First-principles data

crystal, case, theory, remark, ⁶⁹Ga A-tensor eigenvalue of least magnitude [MHz], ⁶⁹Ga A-tensor eigenvalue of intermediate magnitude [MHz], largest-magnitude principal value of the ⁶⁹Ga hyperfine tensor [MHz]
zinc-blende GaAs, "Si–vacancy defect pair (Si_{As}–V_{As}), charge -1, spin 1/2, about C1 symmetry, nucleus: Ga with 4 As at 2.44 to 2.46 Å, 4.12 Å from the atom with the most spin", HSE06, this charge is never the stable one; the isotropic part lacks core polarization, 138, 140, 157